With HISS+SOC, we obtain for AuRhO2 in P63/mmc a calculated smallest direct gap of 2.995 eV.
With HISS+SOC, we obtain for a (010)-oriented Cu2CdGeS3Te surface in Cm (4.0 Å film) a calculated band gap of 2.68 eV.
With HSE06, we obtain for a substitutional In impurity at the Pd site (In_Pd) in Mg-Sc-Pd-Cu compound MgSc4PdCu2 in R-3m (1 in 4) a density of states within about 0.4 eV of the Fermi level of 0.609 states/eV per atom.
Calculations on a neutral Cu-on-Ga antisite (5-fold site) in La2Cu4Ga3Sn in P-4m2 (30-atom cell, from the pure elements) with PBEsol yield a defect formation energy of 1.30 eV.
With HSE06, we obtain for the neutral N interstitial (N_i) in Au5SiSb in P4/mmm (28-atom cell, from the pure elements) (remark: doubtful: it includes the strain energy of another functional's geometry) a defect formation energy of 2.98 eV.
With PBEsol, we obtain for the (10-10) surface of SrCaF2 in R-3m (11.8 Å film) a work function of 2.73 eV.
With HSE06, we obtain for sodium lithium gold bromide (NaLi3Au4Br8) in R-3m a calculated band gap of 3.89 eV.
With HSE06, we obtain for the V-W compound VW8 in I4/mmm a density of states within about 0.2 eV of the Fermi level of 0.304 states/eV per atom.
With HSE06, we obtain for lanthanum yttrium lutetium nitride (LaYLu4N6) in C2 (remark: doubtful: it includes the strain energy of another functional's geometry) an energy of mixing from LaY5N6 and LaLu5N6 in the C2/m structure of 2.298 meV/atom.
With PBEsol, we obtain for NbV5 in P-3m1 an elastic constant C33 of 227.1 GPa, an elastic constant C44 of 57.57 GPa, a Poisson's ratio (Hill average) of 0.401, a longitudinal speed of sound in a polycrystal of 5.928 km/s, a transverse speed of sound in a polycrystal of 2.416 km/s and an elastic Debye temperature of 339.9 K.
Calculations on the (110) face of Ag-Cu-In compound Ag2CuIn4 in C2/m (12.2 Å film) with BEEF-vdW yield a work function of 4.20 eV.
With LDA, we obtain for Co3Ni8 in C2/m a density of states within about 0.4 eV of the Fermi level of 1.335 states/eV per atom, a spin polarisation near the Fermi level of -63.53 % and a largest spin moment on one atom of 1.630 μB.
Calculations on a substitutional La impurity at the Ba site (La_Ba) in barium silver antimonide (BaAg2Sb2) in Cmme (1 in 6) with WC (remark: doubtful: it includes the strain energy of another functional's geometry) yield a substitution energy of 0.43 eV.
Calculations on MnNi4Si4Ge2 in C2 with PBEsol+DMFT yield a largest lasting moment of a d shell in the paramagnet of 3.668 μB and a largest instantaneous moment of a d shell of 3.793 μB.
Calculations on RhPdIn2 in P4/mmm with r2SCAN yield a lattice constant a of 3.139 Å and a lattice constant c of 6.885 Å.
Calculations on the (001) face of Mg-Sc-Ga compound MgScGa in Pnma (12.4 Å film) with r2SCAN yield a work function of 3.98 eV.
With r2SCAN, we obtain for indium telluride (In3Te) in P4/mmm a calculated band gap of 0.00 eV.
Calculations on the neutral C interstitial (C_i) in Mg3Y3IrAgCu in P3 (27-atom cell) with rMS-RPBEl yield a density of states within about 0.4 eV of the Fermi level of 0.667 states/eV per atom.
Calculations on the Li-Mn-Pt-Sn compound LiMnPt2Sn2 in P-4m2 with SevenNet-l3i5 (machine-learned potential) yield an elastic Debye temperature of 172.6 K.
Calculations on the Zn-Al compound Zn3Al in R-3m with LDA yield a density of states within about 0.2 eV of the Fermi level of 0.296 states/eV per atom and a mean Fermi velocity of 11.15 10⁵ m/s.
Calculations on a substitutional Ga impurity at the Zn site (Ga_Zn) (site 3 of 4) in magnesium zinc oxide (MgZn2O3) in Amm2 (1 in 8) with r2SCAN+rVV10 yield a lattice constant a of 4.338 Å, a lattice constant b of 3.458 Å, a lattice constant c of 17.97 Å, a mean distance from the doped site to its 5 nearest neighbours of 1.973 Å and a change in volume per atom of 1.175 %.
With r2SCAN+SOC, we obtain for Mg3Au2In in Pmc21 a density of states within about 0.4 eV of the Fermi level of 0.283 states/eV per atom.
Calculations on S substituting for N in La9In3N2 in P-3m1 (1 in 4) with r2SCAN yield a lattice constant a of 7.353 Å, a lattice constant c of 9.019 Å, a mean distance from the doped site to its 6 nearest neighbours of 2.755 Å and a change in volume per atom of 3.196 %.
Calculations on In3Ga3P4Sb2 in Cm with MACE-MPA-0 (machine-learned potential) yield a volume of 26.5 Å³/atom.